At the DFT (r2SCAN) level, the (001) surface plane of Sc8Ta (I4/mmm, no. 139) (6.7 Å thick film) shows a mean distance to the nearest neighbour of 2.966 Å, a distance between the film's outermost nuclei of 4.633 Å and a shortest distance between two atoms of 2.871 Å. At the DFT (PBEsol) level, a neutral In-on-Ba antisite in BaInP (P4/nmm) (24-atom cell, from the pure elements) shows a formation energy of 2.75 eV. At the MACE-MPA-0 (machine-learned potential) level, Bi2SbTe4 (Imma, no. 74) shows a bulk modulus of 32 GPa. At the HISS level, Tl4Cr2F2I3Cl3 (C2, no. 5) shows a largest spin moment on one atom of 3.360 μB. According to DFT (PBEsol), FrKCl2 (R-3m, no. 166) has a static dielectric constant of 6.0. According to SCAN+rVV10, the (001) surface plane of MgLa2 (Cmcm, no. 63) (5.7 Å thick film) (remark: doubtful: the cells may differ in a second way, such as a distortion that only some of them made, so their differences needn't come from the stated change) has a density of states within about 0.2 eV of the Fermi level of 1.257 states/eV per atom. According to RS-DDH, scheelite-type BaWO4 (I41/a) has a calculated widest gap near the Fermi level of 7.571 eV and a calculated gap between filled and empty levels of 7.571 eV. According to B1WC, F at the C position (F_C) in silver tetracyanoborate (P-43m, no. 215) (1-in-12 replacement) has a calculated gap between filled and empty levels of 1.946 eV, a net spin moment of the cell of 1 μB and a largest spin moment on one atom of 1.154 μB. At the PET-OMat-S (machine-learned potential) level, Nb substituting for Ru in RuAl2 (Fddd) (1 in 8) shows a substitution energy of 2.02 eV. According to hybrid DFT (HSE06), the (11-20) surface plane of ordered In0.2Ga0.8P (R3m, no. 160) (7.8 Å thick film) has an ionization energy of 5.76 eV. At the TM level, a sheet of Pt2SSe3 shows an electron affinity of 4.35 eV. At the DFT (PBEsol) level, a film with its surfaces parallel to the (100) planes of PdPb2 (around 14 angstroms thick, outermost lead swapped out for indium) shows a mean distance to the nearest neighbour of 2.819 Å, a height between the outermost atoms of 12.35 Å and a distance from a replaced site to the nearest atom of the rest of the film of 2.720 Å. At the WC level, an atomically thin sheet of Bi3Te4 (remark: doubtful) shows a density of states within about 0.4 eV of the Fermi level of 0.424 states/eV per atom. According to DFT (PBEsol), the (001) surface of YCrO3 (Pnma) (10.4 Å film) (remark: not the ground state) has an ionization energy of 3.85 eV. At the hybrid DFT (HSE06) level, the (10-10) surface plane of HfOsAs (P-62m, no. 189) (5.6 Å thick film) shows a density of states within about 0.2 eV of the Fermi level of 0.408 states/eV per atom. According to DFT (PBEsol), the (100) surface of Y2RhSn (P21/m) (11.6 Å film) has a surface energy of 1.10 J/m2. According to DFT (PBEsol), Au at the Ag position (Au_Ag) in LiAgSO4 (I-4, no. 82) (1-in-5 replacement) has a calculated widest gap near the Fermi level of 2.721 eV and a calculated gap between filled and empty levels of 2.721 eV. At the DFT (PBEsol) level, Ba5Ta3NbO15 (P3m1, no. 156) shows a hole mass (harmonic mean over directions) of 1.469 m_e and an energy of mixing from Ba5Ta4O15 and Ba5Nb4O15 in the P-3m1 structure of -4.027 meV/atom. At the vdW-DF2 level, SrAl2H2 (P-3m1, no. 164) (remark: doubtful: it includes the strain energy of another functional's geometry) shows a formation energy of -0.43 eV/atom. According to PET-OMat-S (machine-learned potential), ordered Ga0.6Al0.4B2P3 (P1, no. 1) (well-separated dopants) has an interaction energy of the pair (negative for attraction) of -0.057 eV. According to PET-MAD-S 1.6 (machine-learned potential), the neutral La vacancy (V_La) (site 1 of 3) in La5YIn6 (C2/m, no. 12) (24-atom supercell, elemental reference states) has a formation energy of 1.36 eV. At the DFT (r2SCAN) level, a neutral Si vacancy in Ba2SiS4 (P21/m) (28-atom cell, from the pure elements) shows a formation energy of 4.90 eV. At the DFT (PBEsol) level, neutral Ru on the P site (Ru_P) in BaRu2BP (I4mm, no. 107) (25-atom supercell, elemental reference states) shows a formation energy of 5.50 eV. According to optB86b-vdW, a neutral Se vacancy (next to 1 Ga and 3 Mn) in CuMn4GaSe8 (I-4m2) (28-atom cell, from the pure elements) (remark: doubtful: it includes the strain energy of another functional's geometry) has a formation energy of 1.92 eV.